Computed values

Q: What does r²SCAN+rVV10 give for C6H7NO3 (P21/m)?
A: The ⟨q_Bader⟩(C) is 0.53 e, the ⟨q_Bader⟩(H) is 0.08 e, the ⟨q_Bader⟩(O) is -1.05 e and the ⟨q_Bader⟩(N) is -0.58 e.

Q: What does r2SCAN meta-GGA give for ScFeRhSi2 (I-4m2)?
A: The formation energy from the elements is -0.76 eV per atom.

Task: estimate the r2SCAN meta-GGA result for YScZr2As4 (P2/m).
Answer: electronic DOS at the Fermi energy 0.44 per eV per atom

Q: What does r²SCAN+rVV10 shifted to the HSE06 gap give for C20H8F12N2O8Ru2 (P-1)?
A: The theoretical energy difference ΔE (absorption onset minus band gap) is 0.61 eV, the threshold energy for direct absorption of 10 per micrometer is 2.37 eV, the direct-transition absorption coefficient α(589 nm) is 0.085 per μm and the photovoltaic efficiency limit of a 0.5 μm film from direct optical transitions is 8.8 %.

Q: What does r2SCAN meta-GGA give for YZrRhCu (F-43m)?
A: The interband ε_2 at 3 eV is 9.8 and the interband ε_2 at 5 eV is 12.

Task: estimate the HSE06 hybrid DFT result for Ra3OsO6 (I4/m).
Answer: theoretical E_g (direct) 1.04 eV

Task: estimate the r2SCAN meta-GGA result for WMo3 (P4/mmm).
Answer: average interband ε₂ between 800 and 2500 nm 24

Q: What does r2SCAN meta-GGA give for AcRhSbO (P4/nmm)?
A: The Sb 5s orbital occupancy per atom is 1.5, the occupied Sb 5s band centre relative to E_F is -10.29 eV, the Sb 5p orbital occupancy per atom is 3.3, the occupied Sb 5p band centre relative to E_F is -3.70 eV, the O 2p orbital occupancy per atom is 4.6 and the occupied O 2p band centre relative to E_F is -4.17 eV.

Q: What does r²SCAN+rVV10 shifted to the HSE06 gap give for C36H26S4 (P-1)?
A: The refractive index at 589 nm for light polarized at 32° to a is 1.57, the refractive index (589 nm, 39° from c) is 1.75 and the index of refraction at 589 nm along a principal axis tilted 45° from b is 5.99.

Task: estimate the r2SCAN meta-GGA result for BaAuGe2 (Cmcm).
Answer: resistivity × MFP, worst axis 62.7 ×10⁻¹⁶ Ω m²

Task: estimate the r2SCAN meta-GGA result for MgPd6Au5 (Cmmm).
Answer: volume-normalized absorption cross section of a small nanosphere in water (400–700 nm) 21 μm²/μm³ and volume-normalized absorption cross section of a small nanosphere in water (700–1350 nm) 4.7 μm²/μm³

Q: What does r2SCAN meta-GGA give for SrCdB2O5 (C2/c)?
A: The effective mass of electrons along the crystallographic b axis is 0.45 m0, the effective electron mass at 12° to the a direction is 0.48 m0 and the m_e* (12° from c*) is 0.58 m0.